DFT results

Q: What does r²SCAN give for Pt2Ni8Ge in C2/m?
A: The mean Bader basin volume (Ni) is 10.4 Å³, the mean Bader basin volume (Pt) is 16.2 Å³ and the mean Bader basin volume (Ge) is 12.6 Å³.

Q: What does r²SCAN give for AuNb in P4/mmm?
A: The mean Bader basin volume (Nb) is 14.6 Å³ and the mean Bader basin volume (Au) is 20.1 Å³.

Task: estimate the r2SCAN+rVV10 result for Bi3AlK6 in P21/m.
Answer: mean Bader basin volume (K) 25.4 Å³, mean Bader basin volume (Al) 19.4 Å³ and mean Bader basin volume (Bi) 69.2 Å³

Q: What does r²SCAN give for Cr2WV in P4/mmm?
A: The mean Bader basin volume (V) is 10.8 Å³, the mean Bader basin volume (W) is 17.8 Å³ and the mean Bader basin volume (Cr) is 12.1 Å³.

Task: estimate the r²SCAN result for AuY3 in Cmcm.
Answer: mean Bader basin volume (Y) 25.2 Å³ and mean Bader basin volume (Au) 40.0 Å³

Q: What does r²SCAN give for Mo5Nb3 in Im-3m?
A: The mean Bader basin volume (Nb) is 14.7 Å³ and the mean Bader basin volume (Mo) is 17.4 Å³.

Task: estimate the r²SCAN result for Sc3As2Te in P63/mmc.
Answer: mean Bader basin volume (Sc) 11.5 Å³, mean Bader basin volume (As) 30.7 Å³ and mean Bader basin volume (Te) 36.5 Å³

Task: estimate the r2SCAN+U result for NpK2I2Cl4 in I4/mmm.
Answer: mean Bader basin volume (K) 25.8 Å³, mean Bader basin volume (Np) 18.9 Å³, mean Bader basin volume (I) 52.6 Å³ and mean Bader basin volume (Cl) 36.6 Å³

Task: estimate the r²SCAN result for GaZnAu6 in P-1.
Answer: mean Bader basin volume (Au) 19.7 Å³, mean Bader basin volume (Zn) 11.9 Å³ and mean Bader basin volume (Ga) 12.5 Å³

Task: estimate the r²SCAN result for Ga2Zn2Ba in I4/mmm.
Answer: mean Bader basin volume (Ba) 26.2 Å³, mean Bader basin volume (Zn) 20.2 Å³ and mean Bader basin volume (Ga) 21.8 Å³

Q: What does r²SCAN give for Ag3ZrMg2 in P4/mmm?
A: The mean Bader basin volume (Mg) is 6.3 Å³, the mean Bader basin volume (Zr) is 16.8 Å³ and the mean Bader basin volume (Ag) is 27.6 Å³.

Task: estimate the r2SCAN+rVV10 result for N3H in Cc.
Answer: mean Bader basin volume (N) 14.2 Å³ and mean Bader basin volume (H) 2.6 Å³

Task: estimate the r²SCAN result for Ca6SrBa10 in C2/m.
Answer: mean Bader basin volume (Ba) 52.1 Å³, mean Bader basin volume (Sr) 50.8 Å³ and mean Bader basin volume (Ca) 70.2 Å³

Q: What does r²SCAN give for In6Ag6Y in Immm?
A: The mean Bader basin volume (Y) is 18.6 Å³, the mean Bader basin volume (Ag) is 19.5 Å³ and the mean Bader basin volume (In) is 22.5 Å³.

Task: estimate the r²SCAN result for LaRhIn2 in Cmcm.
Answer: mean Bader basin volume (La) 23.1 Å³, mean Bader basin volume (Rh) 22.9 Å³ and mean Bader basin volume (In) 23.5 Å³

Task: estimate the r²SCAN result for Ti5Si2C3 MAX phase.
Answer: mean Bader basin volume (Ti) 8.8 Å³, mean Bader basin volume (Si) 20.8 Å³ and mean Bader basin volume (C) 12.7 Å³